TaGe (Fm-3m, No. 225); optB86b-vdW (remark: doubtful); mean Fermi velocity ⟨v_F⟩ 5.927 10⁵ m/s